Zn₂HfO₄ (C2/m, monoclinic), (100) slab, Zn termination above O by r²SCAN → specific surface energy 0.60 J m⁻²
LaMgZn2 (Fm-3m), (100) surface, ending in half a plane of Zn over LaMg by r²SCAN → specific surface energy 1.16 J m⁻²